When TiCrSi4 (F222, #22) is calculated with r²SCAN, the shear modulus is 123 GPa and the Young's modulus E is 283 GPa.
When WOF6 (Cm) is calculated with r²SCAN+U+rVV10, the shear modulus is 6 GPa and the Young's modulus E is 14 GPa.
We ran r²SCAN on CuNb3O8 (P21/c) and found that its shear modulus is 55 GPa and its Young's modulus E is 146 GPa.
When Ca2Pr4Zn3 (I4/mmm, #139) is calculated with r²SCAN, the shear modulus is 21 GPa and the Young's modulus E is 53 GPa.
When OsGaAl2 (P42/mnm, #136) is calculated with r²SCAN, the shear modulus is 82 GPa and the Young's modulus E is 204 GPa.
When VO(SO4) (C2, #5) is calculated with r²SCAN+U, the shear modulus is 53 GPa and the Young's modulus E is 120 GPa.
When ordered Ta2.5Nb0.5Sn (P-4m2, #115) is calculated with r²SCAN, the shear modulus is 40 GPa and the Young's modulus E is 111 GPa.
When Fe2TaSi (Fm-3m, #225) is calculated with r²SCAN, the shear modulus is 116 GPa and the Young's modulus E is 295 GPa.
When WAlB MAB phase is calculated with r²SCAN+rVV10, the shear modulus is 163 GPa and the Young's modulus E is 401 GPa.
When SrCu2Ge2O7 (Pnma, #62) is calculated with r²SCAN+U, the shear modulus is 38.5 GPa and the Young's modulus E is 100 GPa.
When Nb3MoC4 (Pm-3m, #221) is calculated with r²SCAN, the shear modulus is 207 GPa and the Young's modulus E is 511 GPa.
We ran r²SCAN on Co3RuN4 (P-43m) and found that its shear modulus is 59 GPa and its Young's modulus E is 162 GPa.
We ran r²SCAN on WO3 (P6) and found that its shear modulus is 47 GPa and its Young's modulus E is 119 GPa.
We ran r²SCAN on Cu7AuAl16 (Fm-3m, #225) and found that its shear modulus is 58 GPa and its Young's modulus E is 147 GPa.
When Ti4SiC3 (R-3m, #166) is calculated with r²SCAN, the shear modulus is 138 GPa and the Young's modulus E is 337 GPa.
We ran r²SCAN+rVV10 on BaCd2Zn2Se5 (P-4m2) and found that its shear modulus is 22 GPa and its Young's modulus E is 58 GPa.
We ran r²SCAN+D4 on HfGeTe (P4/nmm, #129) and found that its shear modulus is 64 GPa and its Young's modulus E is 157 GPa.
When Sc2HfN3 (Immm, #71) is calculated with r²SCAN, the shear modulus is 184 GPa and the Young's modulus E is 439 GPa.
We ran r²SCAN+rVV10 on GeSe (Cmcm) and found that its shear modulus is 18 GPa and its Young's modulus E is 46 GPa.
We ran r²SCAN on MgZr4N6 (C2/m) and found that its shear modulus is 115 GPa and its Young's modulus E is 286 GPa.
When Si3C (P-4m2, #115) is calculated with r²SCAN+rVV10, the shear modulus is 94 GPa and the Young's modulus E is 228 GPa.
When PtI2 (Cmce, #64) is calculated with r²SCAN, the shear modulus is 4 GPa and the Young's modulus E is 11 GPa.
We ran r²SCAN+U on MnIn2O4 (Fd-3m, #227) and found that its shear modulus is 55 GPa and its Young's modulus E is 147 GPa.
We ran r²SCAN+rVV10 on Hg3MoO4 (P2/c, #13) and found that its shear modulus is 21 GPa and its Young's modulus E is 55 GPa.
We ran r²SCAN on MnAg4 (I4/m) and found that its shear modulus is 35 GPa and its Young's modulus E is 95 GPa.
When Ba3CaMg5Bi6 (Cm, #8) is calculated with r²SCAN, the shear modulus is 21 GPa and the Young's modulus E is 52 GPa.
When AgIn3Sb2Te2 (P-4m2, #115) is calculated with r²SCAN+rVV10, the shear modulus is 17 GPa and the Young's modulus E is 46 GPa.
When antiperovskite Y3AlC is calculated with r²SCAN, the shear modulus is 70 GPa and the Young's modulus E is 164 GPa.
We ran r²SCAN+U on Na3SrFe2(PO4)3 (C2/c, #15) and found that its shear modulus is 40 GPa and its Young's modulus E is 103 GPa.
When PbSn5O12 (Cmmm) is calculated with r²SCAN+rVV10, the shear modulus is 89 GPa and the Young's modulus E is 232 GPa.
We ran r²SCAN on HoCr6Ge4C (R-3m) and found that its shear modulus is 78 GPa and its Young's modulus E is 184 GPa.
When Nb6AuIn (F4132, #210) is calculated with r²SCAN, the shear modulus is 54 GPa and the Young's modulus E is 147 GPa.